First-principles data

A selenium atom occupying an oxygen lattice site in monoclinic HfO2 (threefold O site, neutral, Se relaxed off the site) was studied in HSE06, where its Se self-force constant along the softest principal axis equals 8.6 eV/Å², its intermediate principal value of the onsite force-constant tensor Φii of the selenium atom equals 12.8 eV/Å² and its maximum principal value of the onsite force-constant tensor Φii of the selenium atom equals 33.1 eV/Å².